Simulation summary

Q: What does r²SCAN give for a two-dimensional (2D) nanosheet of iron dibromide (in-plane strain: +3%, biaxial)?
A: The average DOS within approximately ±0.2 eV of the Fermi level is 1.006 states/eV per atom, the DOS spin polarization near E_F is -100 %, the maximum local spin moment is 3.597 μB, the strain energy is 10.94 meV per atom and the mean normal membrane stress (tension positive) is 1.406 N/m.

Q: What does r²SCAN give for C15 Laves phase V2Ta (-1% strain applied along the [001] axis)?
A: The average DOS within approximately ±0.2 eV of the Fermi level is 1.545 states/eV per atom, the strain energy is 0.459 meV per atom and the σ (uniaxial, tension positive) is -1.167 GPa.

Task: estimate the r²SCAN+rVV10 result for NbSnS3Se in P3m1.
Answer: average DOS within approximately ±0.2 eV of the Fermi level 0.536 states/eV per atom

Q: What does PBE give for elemental bismuth in P6_3/mmc?
A: The average DOS within approximately ±0.2 eV of the Fermi level is 0.647 states/eV per atom and the mean Fermi speed is 11.53 10⁵ m/s.

Q: What does PBEsol give for Ga2NiLa in Cmmm (+2.4% strain applied along the [010] axis)?
A: The average DOS within approximately ±0.2 eV of the Fermi level is 0.702 states/eV per atom.

Q: What does rVV10 give for IrOsTe4 in P2/m?
A: The average DOS within approximately ±0.2 eV of the Fermi level is 0.879 states/eV per atom.

Q: What does PBEsol give for NbMo3N4 in P-6m2 (-2% biaxial strain in the (10-10) plane)?
A: The average DOS within approximately ±0.2 eV of the Fermi level is 0.328 states/eV per atom, the strain energy is 20.40 meV per atom and the average in-plane stress (tensile positive) is -16.58 GPa.

Q: What does r²SCAN give for Al2CuCo in P4/mmm?
A: The average DOS within approximately ±0.2 eV of the Fermi level is 0.275 states/eV per atom, the mean Fermi speed is 7.643 10⁵ m/s, the DOS spin polarization near E_F is -0.13 % and the maximum local spin moment is 0.776 μB.

Q: What does LDA give for Co2RuSi6 in P-3m1?
A: The average DOS within approximately ±0.2 eV of the Fermi level is 0.356 states/eV per atom.

Task: estimate the rev-vdW-DF2 result for ReNbS4 in P-6m2.
Answer: average DOS within approximately ±0.2 eV of the Fermi level 0.766 states/eV per atom and maximum local spin moment 0.000 μB

Q: What does PBE give for MoVS4 in C2/m?
A: The average DOS within approximately ±0.2 eV of the Fermi level is 0.553 states/eV per atom.

Q: What does AM05 give for Ag3Sb in P-6m2?
A: The average DOS within approximately ±0.2 eV of the Fermi level is 0.340 states/eV per atom.

Task: estimate the SCAN result for NiTa3Si4 in Pm (remark: doubtful: the average over energy may be far from the value at the Fermi level itself, and can even change the other way).
Answer: average DOS within approximately ±0.2 eV of the Fermi level 0.417 states/eV per atom

Q: What does rev-vdW-DF2 give for MoAlB MAB phase in Cmcm?
A: The average DOS within approximately ±0.2 eV of the Fermi level is 0.236 states/eV per atom.

Task: estimate the PBE result for β-elemental tin in I4_1/amd (-1.6% strain applied along the [110] axis).
Answer: average DOS within approximately ±0.2 eV of the Fermi level 0.499 states/eV per atom, mean Fermi speed 12.38 10⁵ m/s, strain energy 1.305 meV per atom and σ (uniaxial, tension positive) -1.006 GPa

Task: estimate the r²SCAN result for aluminum monophosphide in P-6m2.
Answer: average DOS within approximately ±0.2 eV of the Fermi level 0.268 states/eV per atom, mean Fermi speed 12.41 10⁵ m/s and energy difference ΔE with respect to the zincblende phase 614.7 meV per atom